Computed values

a Si dangling bond (backed by one Ge, one O and one Si) near the interface of HfO2/SiO2 on Si0.5Ge0.5(001) strained to Si, 0.4 Å into the Si0.5Ge0.5 from interface 4, the lower (001) face of Si0.5Ge0.5 against SiO2, total charge 0, reaction: Si-H + H2O → Si-OH + H2 by HSE06 + transition-state theory with a kT/h prefactor (remark: one path at one site in one model; the molecule starts bonded to another atom; not checked against measurements) => log10 of the zero-point-corrected forward rate per second (at 125 °C) -15.4, log10 of the zero-point-corrected forward rate per second (at 400 °C) -3.6
V_O defect in the interface region of a-Al2O3 on a-SiO2, 0.9 Å into the amorphous SiO2 from interface 1, total charge 0, reaction: Si-Si + HF → Si-F + H-Si by r2SCAN+rVV10 + transition-state theory with a kT/h prefactor (remark: one path at one site in one model; not checked against measurements) => log10 of the zero-point-corrected forward rate per second (at 125 °C) -8.2, log10 of the zero-point-corrected forward rate per second (at 400 °C) 0.7, log10 of the zero-point-corrected reverse rate per second (at 125 °C) -9.2, log10 of the zero-point-corrected reverse rate per second (at 400 °C) 0.1
N dangling bond with three Al back bonds close to the interface of Al2O3 on (0001) Al0.25Ga0.75N, 1.1 Å into the Al0.25Ga0.75N from interface 2, the N face, (000-1), of Al0.25Ga0.75N against Al2O3, total charge 0, reaction: N-H → bare N + H on a nearby anion by RPBE + transition-state theory with a kT/h prefactor (remark: one path at one site in one model; not checked against measurements) => log10 of the zero-point-corrected forward rate per second (at 125 °C) -2.5, log10 of the zero-point-corrected forward rate per second (at 400 °C) 4.0
As_2O≡Ga• defect near the interface of Al2O3 on cation-ended In0.5Ga0.5As(001), 0.5 Å into the In0.5Ga0.5As from interface 1, the upper cation-terminated (001) face of In0.5Ga0.5As against Al2O3, total charge 0, reaction: among the atoms of Ga• + HCl, a step that breaks As-In, In-O, O-Al and Cl-H and forms In-O, In-Cl, Ga-H and Al-O by HSE06 + transition-state theory with a kT/h prefactor (remark: one path at one site in one model; a more direct path may be much lower; the reactants have a lower arrangement; not checked against measurements) => log10 of the zero-point-corrected forward rate per second (at 125 °C) 11.0, log10 of the zero-point-corrected forward rate per second (at 400 °C) 12.0
O vacancy near the Si(001)/SiO2 boundary (model no. 2), 1.4 Å into the Si from interface 1, total charge 0, reaction: Si-Si + H2S → Si-SH + H-Si by r2SCAN+rVV10 + transition-state theory with a kT/h prefactor (remark: one path at one site in one model; may include a change elsewhere in the stack; not checked against measurements) => log10 of the zero-point-corrected forward rate per second (at 125 °C) 0.4, log10 of the zero-point-corrected forward rate per second (at 400 °C) 5.8, log10 of the zero-point-corrected reverse rate per second (at 125 °C) -6.5, log10 of the zero-point-corrected reverse rate per second (at 400 °C) 1.6
SiO2/Si0.75Ge0.25(001) interface with the Si0.75Ge0.25 strained to Si, Si dangling bond (backed by two Si and one Ge, a model of the Pb1 centre) near the interface, 1.0 Å into the Si0.75Ge0.25 from interface 1, total charge 0, reaction: Si• + NH3 → Si-NH2 + H by HISS + transition-state theory with a kT/h prefactor (remark: one path at one site in one model; the bonds that change differ from those named; the released atom ends up bonded, not free; not checked against measurements) => log10 of the zero-point-corrected forward rate per second (at 125 °C) -8.5, log10 of the zero-point-corrected forward rate per second (at 400 °C) 0.5
an O vacancy near the interface of amorphous HfO2 on amorphous SiO2 (model 2), 1.2 Å into the amorphous SiO2 from interface 1, total charge 0, reaction: Si-Si + H2O → Si-OH + H-Si by HISS + transition-state theory with a kT/h prefactor (remark: one path at one site in one model; not checked against measurements) => log10 of the zero-point-corrected forward rate per second (at 125 °C) -13.6, log10 of the zero-point-corrected forward rate per second (at 400 °C) -2.5, log10 of the zero-point-corrected reverse rate per second (at 125 °C) -18.0, log10 of the zero-point-corrected reverse rate per second (at 400 °C) -5.2
germanium dangling bond with two Si back-bonds and one Ge back-bond near the SiO2/Si0.5Ge0.5(001) interface, Si0.5Ge0.5 relaxed, 1.4 Å into the Si0.5Ge0.5 from interface 1, total charge 0, reaction: Ge• + HF → Ge-F + H by HISS + transition-state theory with a kT/h prefactor (remark: one path at one site in one model; the released atom ends up bonded, not free; not checked against measurements) => log10 of the zero-point-corrected forward rate per second (at 125 °C) -9.8, log10 of the zero-point-corrected forward rate per second (at 400 °C) -0.3, log10 of the zero-point-corrected reverse rate per second (at 125 °C) -3.0, log10 of the zero-point-corrected reverse rate per second (at 400 °C) 3.8
•C≡Si3 defect near the interface of SiO2 on polar-face 4H-SiC in model 3, 0.8 Å into the 4H-SiC from interface 2, the C face, (000-1), of 4H-SiC against SiO2, total charge +1, reaction: C-H + H in a bond of the channel → bare C + H2 by HSE06 + transition-state theory with a kT/h prefactor (remark: one path at one site in one model; the bonds that change differ from those named; this method missed its lab check) => log10 of the zero-point-corrected forward rate per second (at 125 °C) -15.0, log10 of the zero-point-corrected forward rate per second (at 400 °C) -3.4, log10 of the zero-point-corrected reverse rate per second (at 125 °C) 10.8, log10 of the zero-point-corrected reverse rate per second (at 400 °C) 11.9
Si DB backed by three N atoms near the interface of Si3N4 with the polar faces of Al0.25Ga0.75N, 5.1 Å into the amorphous Si3N4 from interface 2, the N face, (000-1), of Al0.25Ga0.75N against Si3N4, total charge 0, reaction: among the atoms of Si-H + NH3, a step that breaks Si-H, Si-H and N-H and forms Si-H, Si-H and H-N by RPBE + transition-state theory with a kT/h prefactor (remark: one path at one site in one model; a more direct path may be much lower; not checked against measurements) => log10 of the zero-point-corrected forward rate per second (at 125 °C) -10.7, log10 of the zero-point-corrected forward rate per second (at 400 °C) -0.8, log10 of the zero-point-corrected reverse rate per second (at 125 °C) -10.7, log10 of the zero-point-corrected reverse rate per second (at 400 °C) -0.8
germanium dangling bond with three oxygen neighbors close to the interface of nitrided GeO2 with Ge(001), 5.1 Å into the amorphous GeO2 from interface 1, total charge 0, reaction: Ge• + H2O → Ge-OH + H by r2SCAN+rVV10 + transition-state theory with a kT/h prefactor (remark: one path at one site in one model; the released atom ends up bonded, not free; not checked against measurements) => log10 of the zero-point-corrected forward rate per second (at 125 °C) -4.8, log10 of the zero-point-corrected forward rate per second (at 400 °C) 2.7, log10 of the zero-point-corrected reverse rate per second (at 125 °C) -5.0, log10 of the zero-point-corrected reverse rate per second (at 400 °C) 2.5
vacant O site near the interface of SiO2 on both polar faces of GaN, 2.8 Å into the amorphous SiO2 from interface 2, the N face, (000-1), of GaN against SiO2, total charge 0, reaction: Si-Si + H2 → Si-H + H-Si by RPBE + transition-state theory with a kT/h prefactor (remark: one path at one site in one model; not checked against measurements) => log10 of the zero-point-corrected forward rate per second (at 125 °C) -6.0, log10 of the zero-point-corrected forward rate per second (at 400 °C) 1.9, log10 of the zero-point-corrected reverse rate per second (at 125 °C) -14.6, log10 of the zero-point-corrected reverse rate per second (at 400 °C) -3.1
threefold-coordinated Si atom bonded to two Si and one O, close to the HfO2/Si(001) interface, 0.4 Å into the Si from interface 1, the upper (001) face of Si against HfO2, total charge 0, reaction: Si-H → H in one of that atom's back bonds by HSE06 + transition-state theory with a kT/h prefactor (remark: one path at one site in one model; this method missed its lab check) => log10 of the zero-point-corrected forward rate per second (at 125 °C) -10.8, log10 of the zero-point-corrected forward rate per second (at 400 °C) -0.9